{"compound": "FeNi₂", "space_group": "I4/mmm", "method": "PBEsol", "lattice constant a [Å]": 2.471, "lattice constant c [Å]": 10.44}
{"compound": "RuCoNiGe6", "space_group": "P3m1", "system": "In substituting for Ge (next to 1 Co, 6 Ge and 3 Ru), 1 in 24", "method": "PBE", "lattice constant a [Å]": 4.023, "lattice constant c [Å]": 10.43, "mean distance from the doped site to its 10 nearest neighbours [Å]": 2.870, "change in volume per atom [%]": 0.615}
{"compound": "FeCoPtNi", "space_group": "Pmmm", "system": "substitutional copper on the cobalt site, Cu doping level: 12.5%", "method": "PBEsol", "lattice constant a [Å]": 3.593, "lattice constant b [Å]": 3.617, "lattice constant c [Å]": 3.679, "mean distance from the doped site to its 12 nearest neighbours [Å]": 2.587, "change in volume per atom [%]": 0.338}
{"compound": "ordered In₀.₁₂₅Ga₀.₈₇₅As", "space_group": "P1", "system": "substitutional selenium on the arsenic site (site 5 of 8), substituted fraction x = 1/16", "method": "PBEsol", "lattice constant a [Å]": 4.066, "lattice constant b [Å]": 7.762, "lattice constant c [Å]": 12.56, "mean distance from the doped site to its 4 nearest neighbours [Å]": 2.590, "change in volume per atom [%]": 0.987}